DFT results

rhombohedral Cu2 O3 (space group R-3c) by Boltzmann equation in r2SCAN+U (remark: without scattering by spins) → ratio of maximum to minimum directional lattice thermal conductivity at 300 K from the Boltzmann transport equation with r2SCAN+U 1.15, minimum over directions of the lattice thermal conductivity κ_l at 300 K from Boltzmann transport using r2SCAN with a Hubbard U correction 30.66 W m⁻¹ K⁻¹, r2SCAN+U direction-averaged lattice thermal conductivity κ_L at 300 K 32.2 W m⁻¹ K⁻¹